[PET-OMat-S (machine-learned potential)] Nb2Pd2SiGe (Pmn2_1): formation energy per atom = -0.60 eV atom⁻¹
[r²SCAN] tungsten digermanide (I4/mmm), Zn incorporated on the Ge sublattice (Zn_Ge), 1 in every 18 substituted: cell length a = 3.315 Å, unit-cell parameter c = 8.207 Å, average distance from the dopant site to its 10 nearest neighbors = 2.721 Å, relative change in mean atomic volume = -0.211 %
[DSH] TiSn3S8 (P-3m1): calculated width of the largest electronic gap close to E_F = 1.666 eV, calculated energy gap between occupied and unoccupied states = 1.666 eV
[PBEsol] CaMg8Pd4 (C2/m), Eu incorporated on the Ca sublattice (Eu_Ca), 1 in every 4 substituted: cell length a = 10.93 Å, lattice parameter b = 9.351 Å, unit-cell parameter c = 5.629 Å, average distance from the dopant site to its 20 nearest neighbors = 3.470 Å, relative change in mean atomic volume = 0.156 %
[r²SCAN] La2Pt4AlSi3 (C222): DOS near E_F (about ±0.4 eV) = 0.509 states/eV per atom
[r2SCAN+rVV10] Ni2AuSn4 (11-20) surface (R-3m), 10.5 Å slab: vacuum work function = 4.62 eV
[r²SCAN] Pd12Au3Sb (P4/mmm), In substituting for Au (site 1 of 2), 1 in 6 (remark: doubtful): substitutional energy = -1.84 eV
[LDA] Ti2MoAl5 (P4/mmm), Zr incorporated on the Ti sublattice (Zr_Ti) (site 2 of 2), 1 in every 8 substituted: DOS near E_F (about ±0.4 eV) = 0.744 states/eV per atom